First-principles data

C54-Si2Ti | r2SCAN+SOC | near-Fermi-level density of states (DOS, window half-width ≈ 0.4 eV) 0.345 states/eV per atom
Cs2H2Pd [I4/mmm, no. 139] | PBEsol | theoretical largest spacing between adjacent energy levels near the Fermi level 1.305 eV | theoretical energy gap between occupied and unoccupied states 1.305 eV
La3AlN [R-3m], S substituting for N, 1 in 7 | HSE06 | substitutional energy -0.53 eV
CdHg2STe3Zn [Amm2, no. 38] | B3LYP | volume 32.9 Å3/atom
Cd2CsP2Rb [P-3m1, no. 164], (11-20) surface plane, 6.6 Å film | r2SCAN+D4+SOC | specific surface energy 0.52 J/m^2
ZrCuGa [Imm2], neutral Cu-on-Zr antisite (site 2 of 2), 24-atom cell, from the pure elements | PBEsol | defect formation energy 2.19 eV
Gd2Mo3O12 [P-42_1m, no. 113], vanadium substituting for molybdenum (site 1 of 2), 1 in 6 | r²SCAN | substitutional energy 1.40 eV
In6Mg6Sr [C2/m, no. 12], neutral vacant magnesium site (VMg) (site 3 of 3), 26-atom cell, from the pure elements | PET-OMat-S (machine-learned potential) | defect formation energy 0.54 eV